First-principles data

Formula	Case	Functional	Remark	Result
amorphous Si3N4 with 4.3 NH2 and 4.3 NH per nm², carrying the product of N-H* + RuCp2 → N-Ru(C5H5)* + CpH	reaction Ru(C5H5)* + H2 → RuH* + CpH, 1.16 nm² cell, gas at 10 Pa	transition-state theory on rev-vdW-DF2//r2SCAN+rVV10	not checked against measurements; from a constrained structure, not a true saddle; its edge-sharing tetrahedra may be unusually reactive; one patch of a glass that a learned potential made; the reference surface relaxed to a lower form; the slab has a lower form; the surface rearranged as it relaxed; with estimated vibrations	log10(net TOF / s⁻¹) at 150 °C, without competing reactions -26.9; log10(net TOF / s⁻¹) at 250 °C, without competing reactions -20.5; log10(net TOF / s⁻¹) at 350 °C, without competing reactions -16.1; log10(net TOF / s⁻¹) at 450 °C, without competing reactions -13.0
amorphous Al2O3 with 7.2 OH per 100 Å² of surface	reaction Mo(CO)6 → Mo(CO)5* + CO at a full inhibitor layer of butanoic acid (bound by nPrCOOH + OH* → C4H7O2* + H2O; 4.5 per nm²), less one molecule per cell,, 1.11 nm² slab cell, gas phase at 10 Pa	transition-state theory on optB88-vdW//r2SCAN+rVV10	not checked against measurements; an unconfirmed saddle; one patch of a glass that a learned potential made; the reference layer relaxed to a lower form; the slab has a lower form; with estimated vibrations	log10(net TOF / s⁻¹) at 150 °C, without competing reactions -13.9; log10(net TOF / s⁻¹) at 250 °C, without competing reactions -11.3; log10(net TOF / s⁻¹) at 350 °C, without competing reactions -9.7